According to rev-vdW-DF2, the reaction CH3C(CH)CH* → CH3CCH* + CH* on Al/Rh-terminated RhAl(110) (remark: the saddle has no imaginary mode on a rigid slab; the barrier may be too low, as DFT didn't follow the whole path) has a length of the breaking C-C bond at the TS of 2.36 Å, a net QTAIM charge on the adsorbate in the transition state of -1.71 e and a ZPVE correction to the forward barrier height of -0.10 eV.
According to rev-vdW-DF2, breakdown of CHCHCCHCH already adsorbed on copper (111) into CHCHCCH* and CH* has a length of the breaking C-C bond at the TS of 2.15 Å, an imaginary frequency of the transition state (magnitude, rigid slab) of 303 1/cm, a net QTAIM charge on the adsorbate in the transition state of -1.22 e and a ZPVE correction to the forward barrier height of -0.09 eV.
At the rev-vdW-DF2 level, CCHCHCHCC_ads → CHCHCHCC_ads + C_ads on Mo₂N(001) (β phase, Mo/N surface termination) shows a length of the breaking C-C bond at the TS of 1.76 Å, an imaginary frequency of the transition state (magnitude, rigid slab) of 257 1/cm, a net QTAIM charge on the adsorbate in the transition state of -2.70 e and a ZPVE correction to the forward barrier height of -0.08 eV.
At the rev-vdW-DF2 level, the elementary step CHC* → CH* + C* on HfN(100) with mixed Hf/N termination (remark: the program warned about an electronic state) shows a length of the breaking C-C bond at the TS of 2.46 Å, an imaginary frequency of the transition state (magnitude, rigid slab) of 348 1/cm, a net QTAIM charge on the adsorbate in the transition state of -1.28 e and a ZPVE correction to the forward barrier height of -0.06 eV.
According to rev-vdW-DF2, the reaction CHCNCH* → CHNC* + CH* on Ru(10-11) has a length of the breaking C-C bond at the TS of 1.84 Å, an imaginary frequency of the transition state (magnitude, rigid slab) of 314 1/cm, a net QTAIM charge on the adsorbate in the transition state of -1.16 e and a ZPVE correction to the forward barrier height of -0.05 eV.
At the rev-vdW-DF2 level, bond scission in CHCHCHCCH* to give CHCHCHC* and CH* on NiSi(010) with a mixed Ni–Si termination (axis convention b < a < c) (remark: the surface itself rearranges) shows a length of the breaking C-C bond at the TS of 2.05 Å, an imaginary frequency of the transition state (magnitude, rigid slab) of 239 1/cm, a net QTAIM charge on the adsorbate in the transition state of -2.98 e and a ZPVE correction to the forward barrier height of -0.07 eV.
At the rev-vdW-DF2 level, the elementary step CHCCH* + * → CHC* + CH* on Al-terminated RuAl(100) shows a length of the breaking C-C bond at the TS of 2.28 Å, an imaginary frequency of the transition state (magnitude, rigid slab) of 207 1/cm, a net QTAIM charge on the adsorbate in the transition state of -3.12 e and a ZPVE correction to the forward barrier height of -0.09 eV.
At the rev-vdW-DF2 level, CHCCH* → CHC* + CH* on the Si-terminated (10-11) surface of hexagonal MoSi₂ shows a length of the breaking C-C bond at the TS of 2.31 Å, an imaginary frequency of the transition state (magnitude, rigid slab) of 152 1/cm, a net QTAIM charge on the adsorbate in the transition state of -3.33 e and a ZPVE correction to the forward barrier height of -0.07 eV.
According to rev-vdW-DF2, the fragmentation of a C6 chain adsorbed on Ir(111) into surface-bound CCCC and C2 (chain-C6: a chain of bare carbon atoms) has a length of the breaking C-C bond at the TS of 2.37 Å, an imaginary frequency of the transition state (magnitude, rigid slab) of 290 1/cm, a net QTAIM charge on the adsorbate in the transition state of -1.23 e and a ZPVE correction to the forward barrier height of -0.08 eV.
At the rev-vdW-DF2 level, the reaction CHC(C)O* → CCO* + CH* on Mo(110) shows a length of the breaking C-C bond at the TS of 1.98 Å, an imaginary frequency of the transition state (magnitude, rigid slab) of 358 1/cm, a net QTAIM charge on the adsorbate in the transition state of -2.19 e and a ZPVE correction to the forward barrier height of -0.04 eV.
At the rev-vdW-DF2 level, C₂H₅* → CH₃* + CH₂* on Si-terminated C54-TiSi₂(111) shows a length of the breaking C-C bond at the TS of 2.15 Å, an imaginary frequency of the transition state (magnitude, rigid slab) of 582 1/cm, a net QTAIM charge on the adsorbate in the transition state of -0.96 e and a ZPVE correction to the forward barrier height of -0.12 eV.
At the rev-vdW-DF2 level, the reaction CHCHCHCCH* → CHCHCHC* + CH* on Co/Si-terminated CoSi(100) shows a length of the breaking C-C bond at the TS of 2.10 Å, an imaginary frequency of the transition state (magnitude, rigid slab) of 248 1/cm, a net QTAIM charge on the adsorbate in the transition state of -2.52 e and a ZPVE correction to the forward barrier height of -0.08 eV.
At the rev-vdW-DF2 level, C6* chain formation from the C6* ring on silicon-terminated NbSi₂(10-12) (chain-C6: a chain of bare carbon atoms, ring-C6: a ring of bare carbon atoms) (remark: the surface itself rearranges) shows a length of the breaking C-C bond at the TS of 2.03 Å, an imaginary frequency of the transition state (magnitude, rigid slab) of 381 1/cm, a net QTAIM charge on the adsorbate in the transition state of -4.03 e and a ZPVE correction to the forward barrier height of -0.06 eV.
At the rev-vdW-DF2 level, the elementary step CH₃C(C)CH₂* + * → CH₃CC* + CH₂* on Al-terminated Al₃Ta(110) shows a length of the breaking C-C bond at the TS of 2.21 Å, an imaginary frequency of the transition state (magnitude, rigid slab) of 285 1/cm and a ZPVE correction to the forward barrier height of -0.08 eV.
According to rev-vdW-DF2, breakdown of CH₃CH(CH₃)NCHCO already adsorbed on nickel (111) into CH₃CH(CH₃)NCH* and CO* has a length of the breaking C-C bond at the TS of 1.67 Å, an imaginary frequency of the transition state (magnitude, rigid slab) of 364 1/cm, a net QTAIM charge on the adsorbate in the transition state of -0.64 e and a ZPVE correction to the forward barrier height of -0.05 eV.
At the rev-vdW-DF2 level, the reaction chain-C6* → CCCCC* + C* on Al-terminated θ-CuAl2(001) (chain-C6: a chain of bare carbon atoms) (remark: the surface itself rearranges) shows a length of the breaking C-C bond at the TS of 2.22 Å, an imaginary frequency of the transition state (magnitude, rigid slab) of 315 1/cm, a net QTAIM charge on the adsorbate in the transition state of -4.96 e and a ZPVE correction to the forward barrier height of -0.04 eV.
At the rev-vdW-DF2 level, the reaction (Cp)* → CHCHCHCHCH* on Ni-terminated δ-Ni2Si(100) (axes b < a < c) shows a length of the breaking C-C bond at the TS of 2.09 Å, an imaginary frequency of the transition state (magnitude, rigid slab) of 326 1/cm, a net QTAIM charge on the adsorbate in the transition state of -0.55 e and a ZPVE correction to the forward barrier height of -0.04 eV.
According to rev-vdW-DF2, ring opening of adsorbed cyclo[CCCHCHCH] to adsorbed CHCHCHCC on Si-terminated CoSi₂(111) has a length of the breaking C-C bond at the TS of 2.51 Å, an imaginary frequency of the transition state (magnitude, rigid slab) of 291 1/cm, a net QTAIM charge on the adsorbate in the transition state of -2.00 e and a ZPVE correction to the forward barrier height of -0.09 eV.
According to rev-vdW-DF2, the reaction CCHCC* → CHC* + C2* on W(110) has a length of the breaking C-C bond at the TS of 1.80 Å, an imaginary frequency of the transition state (magnitude, rigid slab) of 284 1/cm, a net QTAIM charge on the adsorbate in the transition state of -2.58 e and a ZPVE correction to the forward barrier height of -0.04 eV.
At the rev-vdW-DF2 level, breakdown of CH₂CH already adsorbed on rhodium (111) into CH₂* and CH* shows a length of the breaking C-C bond at the TS of 1.87 Å, an imaginary frequency of the transition state (magnitude, rigid slab) of 471 1/cm, a net QTAIM charge on the adsorbate in the transition state of -0.39 e and a ZPVE correction to the forward barrier height of -0.07 eV.
At the rev-vdW-DF2 level, the reaction CHCHCHC* → CHCHC* + CH* on Al/Sc-terminated Al3Sc(111) (remark: a much lower path may exist) shows a length of the breaking C-C bond at the TS of 2.15 Å, an imaginary frequency of the transition state (magnitude, rigid slab) of 314 1/cm, a net QTAIM charge on the adsorbate in the transition state of -3.73 e and a ZPVE correction to the forward barrier height of -0.09 eV.
At the rev-vdW-DF2 level, the cleavage reaction C₂H₆(a) → 2 CH₃(a) at the Ru/Si-terminated RuSi(110) surface (structure type CsCl) shows a length of the breaking C-C bond at the TS of 1.96 Å, an imaginary frequency of the transition state (magnitude, rigid slab) of 533 1/cm, a net QTAIM charge on the adsorbate in the transition state of -0.13 e and a ZPVE correction to the forward barrier height of -0.11 eV.